crystal; symmetry; system; method; remark; ΔEf [eV atom⁻¹]
SrY2Te4; Cmcm; -; GGA-PBEsol; -; -1.49
Ag3Cu; P63/mmc; -; WC; doubtful: it includes the strain energy of another functional's geometry; 0.09
Ag2In2STe3; C2; -; PET-OMat-S (machine-learned potential); -; -0.32
VW2Si6; C222; -; optB88-vdW; doubtful: it includes the strain energy of another functional's geometry; -0.13
Cu3Au5In; Imm2; -; LDA; doubtful: it includes the strain energy of another functional's geometry; -0.04
CaMgAl4; F-43m; -; HSE06; -; -0.15
LuAu4; I4/m; -; r²SCAN; -; -0.62
WGe2; P6222; -; MS0; -; 0.09
WPt2Ge3; Pmc21; -; r2SCAN+SOC; doubtful: it includes the strain energy of another functional's geometry; -0.23
Ta2CSeTe; P3m1; sheet, 1 layer; PET-OMAD-S (machine-learned potential); doubtful: it includes the strain energy of another functional's geometry; -0.67
LaYMg4Cd2; P4/mmm; -; GGA-PBEsol; -; -0.16
Na4H4ClF7; Cm; -; LDA; doubtful: it includes the strain energy of another functional's geometry; -2.41
CaCu3Si2Ge2O12; C2/m; -; r2SCAN+rVV10; -; -2.01
YbPd2Si; Pnma; -; HSE06; doubtful: it includes the strain energy of another functional's geometry; -0.92
RbHg2InTe4; I222; -; rev-vdW-DF2; doubtful: it includes the strain energy of another functional's geometry; -0.36
La2SbSe; R-3m; -; r²SCAN; -; -1.90